Computed values

Compound; Space group; System; Functional; Remark; Result
corundum (Al2O3); -; (La(Al)–Zr(Al)) defect complex, charge -1, spin 1, about C1 symmetry, nucleus: O with 2 Al at 1.73 to 1.82 Å, 1 Zr at 2.09 Å and 1 La at 2.40 Å, 2.09 Å from the atom with the most spin; HSE06 hybrid DFT; -; p-orbital spin population in the atom's PAW sphere 0.006 electrons
hydroxylated α-cristobalite SiO2(101) (single silanols, 4.9 OH/nm²); -; "reaction O-GaEt2* + H2O2 → O-GaEt(OEt)* + H2O (oxidant's insertion; following O-H* + GaEt3 → O-GaEt2* + C2H6; the grafted Ga is bonded to one O and one OH of the surface), computational cell spanning 1.63 nm^2"; RPBE//r2SCAN+rVV10; "not checked against measurements; a higher saddle may lie on the way; the saddle covers only a later part of the step"; "forward barrier relative to the initial state of the path 0.58 eV; energy of the activated complex with the isolated reactants taken as zero -3.14 eV; overall barrier height including desorption, max(Ej − Ei) over all states i and later states j 0.58 eV"
single Sb adatom on clean Ge(100)-p(2×2) with buckled dimers; -; before reaction with the surface; HSE06+D3(BJ)//r2SCAN+rVV10; "the same calculation in r2SCAN+rVV10 missed its lab check; may include a change of the surface itself; the intact adatom is only metastable"; atomic binding energy to the surface, referenced to the atom in vacuum (positive if bound) 2.69 eV
NbC; Fm-3m; N(i) migration; r2SCAN+rVV10 + harmonic transition-state theory on rescaled r2SCAN geometries and vibrations; "not checked against measurements; the barrier differs much at the rougher settings that chose the path; most of the impurity would be trapped at vacancies, so a measured diffusivity would be lower"; "log10 of the diffusion coefficient in m²/s at 100 °C -21.0; log10 of the diffusion coefficient in m²/s at 400 °C -15.0; log10 of the diffusion coefficient in m²/s at 800 °C -12.3; diffusion activation energy Q (from the slope of the Arrhenius plot at 400 °C) 0.99 eV; log₁₀[D₀/(m² s⁻¹)] at 400 °C -7.7"
CoCl on Al/Co-terminated CoAl(110) with 17.6 preadsorbed Co atoms per nm²; -; periodic surface cell of 0.91 square nanometres; rev-vdW-DF2; an adsorbed state may be short-lived; "q_Bader(ads) -0.28 e; adsorption-induced work function shift Δφ 0.00 eV; highest harmonic vibrational frequency of the adsorbate 304 cm-1"
amorphous In-Ga-Zn oxide (In:Ga:Zn = 3:2:1); -; "O atom (bonded to 3 In and 1 Ga; 2.88 Å from the defect) at an O vacancy holding one H (charge +1; as H on metal; the missing O was bonded to 1 In, 1 Ga and 1 Zn; nearest metals Ga at 1.8 Å, In at 2.1 Å, Zn at 2.3 Å, Ga at 3.1 Å and In at 3.7 Å)"; HSE06 on r2SCAN geometries; "such values missed their lab check; a learned potential made the glass; the sign means little, as η is near 1"; C_Q(¹⁷O) 1.69 MHz
bare rhodium (111) substrate; -; gain peak (mostly the C-O stretch of CO bonded to three Rh) in the infrared difference spectrum (after less before, reacting groups only, field normal to the surface, 20 cm-1 line width) of the step Ni(CO)4 → Ni(CO)3* + CO*, slab model with a cell area of 1.0 nm²; r2SCAN+rVV10; "not checked against measurements; the product may have lower forms"; infrared intensity per cell of a single line as high as the gain peak 41 km/mol
amorphous Ga2O3; -; "O vacancy holding one H (charge 0; as H on metal; the missing O was bonded to 3 Ga; nearest metals Ga at 1.5 Å, Ga at 1.7 Å, Ga at 2.7 Å, Ga at 2.8 Å and Ga at 3.4 Å)"; LAK on r2SCAN geometries; "not checked against measurements; a learned potential made the glass; this form is never the stable one in HSE06"; "square root of the second central moment of the full EPR spectrum due to In, Ga and H hyperfine interactions 102.3 mT; overall ESR hyperfine broadening from In, Ga and H nuclei (standard deviation σ, single dominant nucleus excluded) 9.4 mT; normalized participation ratio of the spin density (~180-atom cell) 0.033"
amorphous oxide with a metal composition of In:Ga:Zn = 10:1:1; -; In atom (bonded to 6 O at 2.07 to 2.48 Å) (the higher in coupling of 2 such), melt-quench model no. 6, without defects; r2SCAN with semicore states; "such values missed their lab check, which had only other elements; a learned potential made the glass; the sign means little, as η is near 1"; ¹¹⁵In C_Q 208 MHz
Mn-doped rocksalt ZnO with 8.33% of the cation sites substituted; -; stress-free, Zn44Mn4O48 SQS supercell, one configuration; r2SCAN+rVV10; "this method missed its lab check; a structure has almost no gap, so the k-mesh may be too coarse"; energy difference from the wurtzite phase, E − E_wurtzite 135.0 meV per formula unit
reaction cod* + O* → cyclo[CH2CH2CHCHCH2CHCHCH]* + OH* on Pt(111); -; cod: 1,5-cyclooctadiene; r2SCAN+rVV10//rev-vdW-DF2; the same calculation in rev-vdW-DF2 missed its lab check; activation energy Ea (reference: reactants adsorbed separately) 1.02 eV
WN; Pm-3m; Ga(W); r2SCAN meta-GGA; -; "partial charge on gallium from Bader analysis 1.33 e; atomic magnetic moment of gallium 0 μ_B; Ω_rel -1.2 Å^3; minimum Ga-N distance 2.06 Å"
AuAl2; Fm-3m; Rh migration by the vacancy mechanism, on Al's site, paired with a vacancy of Al, rich limits set by the pure elements or spontaneous vacancies, ignoring other compounds; optB86b-vdW on r2SCAN geometries; "the same calculation in r2SCAN missed its lab check; diffusion in real samples may be far faster"; "Q with thermal equilibrium vacancies (Au-rich limit) 1.83 eV; Q with thermal equilibrium vacancies (Al-rich limit) 2.49 eV"
near-interfacial V_O in an amorphous HfO2/Al2O3 bilayer, both layers amorphous; -; 4.1 Å from interface 1 in a-HfO2, coordinated by 3 Hf; HSE06 hybrid DFT; "one site in one model; this method missed its lab check"; "+1/0 CTL referenced to the VBM of amorphous HfO2 3.51 eV; depth of the (+1/0) defect level below the conduction band edge of amorphous HfO2 2.04 eV; +1/0 CTL referenced to the VBM of amorphous Al2O3 3.68 eV; depth of the (+1/0) defect level below the conduction band edge of amorphous Al2O3 1.75 eV"
exit-channel complex of the gas-phase Ta(CH3)4Cl + Al(CH3)3 → Ta(CH3)5 + Al(CH3)2Cl ligand exchange; -; total electron spin 0; PBE0-D3(BJ)//ωB97X-D3(BJ); not checked against measurements; enthalpy minus the summed enthalpies of the isolated reactants, all at 298 K -44.9 kJ mol⁻¹
SiMe2(NMe2)2 adsorbed on bare β-Si3N4(0001); -; coverage 0.67 per nm², reacted: split into SiC6H17N2 (on N and Si) and H (on N), 1 C-H bond opened; r2SCAN+rVV10; "not checked against measurements; the surface is metastable, as it has a lower form; other products may be lower"; reactive adsorption energy relative to the gas-phase molecule (negative = exothermic) -5.44 eV
atomic H adsorbed on Si-terminated Mo3Si(110) precovered with 14.8 H per nm²; -; periodic surface cell of 1.35 square nanometres; optB88-vdW//rev-vdW-DF2; the same calculation in rev-vdW-DF2 missed its lab check on clean surfaces; "ΔEf (vs. H2(g)) -0.19 eV; change in E_ads with respect to the pristine surface (positive = less strongly bound) -0.16 eV"
ZnTe (F-43m) with P on 3.12% of the Te sites (5.6×10²⁰ cm⁻³); -; periodic array of neutral dopants, at the undoped r2SCAN+rVV10 lattice, no spin-orbit coupling; r2SCAN meta-GGA; the same calculation in HSE06 missed its lab check; "BM shift (undoped host, RBA, same hole density p) 0.290 eV; optical hole mass with EF shifted rigidly in the undoped host bands to give the same hole count 0.522 m₀; unscreened plasma energy of the undoped host in the rigid-band approximation at the same hole concentration 1.21 eV"
Cl substituting for Si at the coincidence interface of B20 CoSi(001) with TiN(001); -; one solute atom per 0.77 nm², matched at 4:9 surface cells, rotated by 0°, TiN strained by -2.4% and -2.4%; RPBE; "the same calculation in r2SCAN missed its lab check; an idealized interface, with no sites tried inside the TiN; the interface was relaxed in a higher electronic state; the host has moments that may be an artifact"; change in Griffith work of interfacial separation per solute atom (Rice-Wang, negative if embrittling), solute on the CoSi fracture surface -1.85 eV
LaCl3(10-10); -; reaction La(NH2)2* + Cl* + NH3(g) → La(NH2)3* + HCl(g) at a top La atom (originally bonded to 8 Cl), in-plane supercell area: 1.96 nm2; rev-vdW-DF2//r2SCAN+rVV10; "not checked against measurements; a state may be metastable"; reaction energy of ligand uptake 1.71 eV
wurtzite GaN; P63mc; In on Ga's site next to interstitial F, in its lowest form at each charge; r2SCAN meta-GGA; not checked against measurements; "charge-state -1 relaxation volume, Fermi level pinned to the valence band edge 15.1 Å^3; relaxation volume at charge -1, Fermi level at the bottom of the conduction band 9.4 Å^3; formation energy shift per percent of tensile biaxial (001) strain, q = -1, at EF = EV -268 meV/%; strain derivative of the defect formation energy for uniaxial stress along [100] (tensile strain positive), charge state -1, EF at the VBM, minimum over defect orientations -98 meV/%; formation energy change per unit tensile strain under [100] uniaxial stress, highest value over orientations, q = -1, EF at the valence band maximum -87 meV/%"
amorphous oxide with a metal composition of In:Ga:Zn = 1:4:1; -; "H atom (neighbours Ga at 1.63 Å (which has 3 O), Ga at 1.82 Å (4 O); nearest O at 2.50 and 2.65 Å) at an O vacancy holding two H (charge +2; as one H on metal and a hydroxyl; the missing O was bonded to 3 Ga and 1 Zn; nearest metals Ga at 1.8 Å, Ga at 2.0 Å, Ga at 2.4 Å, Zn at 2.7 Å and Ga at 3.5 Å)"; LAK on r2SCAN geometries; "such values missed their lab check, which had only other elements; a learned potential made the glass"; "²H quadrupole coupling constant C_Q 0.086 MHz; electric-field-gradient (EFG) asymmetry η 0.21"
the transition state of the gas-phase ligand exchange Ni(CH2CHCH2)Cp + Al(C2H5)3 → Ni(C2H5)Cp + Al(CH2CHCH2)(C2H5)2; -; singlet path, step 2 of 2; ωB97X-D3(BJ); spin-contaminated; "d(Ni–C) for the bond broken by the reaction 2.90 Å; Ni–C Mayer BO (bond cleaved in the reaction) 0.10; d(Al–C) for the bond broken by the reaction 2.51 Å; Al–C Mayer BO (bond cleaved in the reaction) 0.24; separation of the nickel and carbon atoms between which the reaction forms a bond 1.92 Å; Ni-C MBO (bond formed on reaction) 0.81"
indium zinc oxide (amorphous, 1 In per 3 Zn); -; "O atom (neighbours Zn at 1.94 Å (which has 4 O), Zn at 1.98 Å (4 O), In at 2.14 Å (5 O), In at 2.49 Å (6 O); 2.4 Å from the defect) at interstitial H (charge -1; as H on metal; nearest metals Zn at 1.7 Å, In at 1.9 Å, Zn at 2.2 Å, In at 2.5 Å and Zn at 2.9 Å)"; LAK on r2SCAN geometries; "such values missed their lab check; a learned potential made the glass; usually not the lowest form at this charge"; "C_Q(¹⁷O) -1.62 MHz; electric-field-gradient (EFG) asymmetry η 0.73"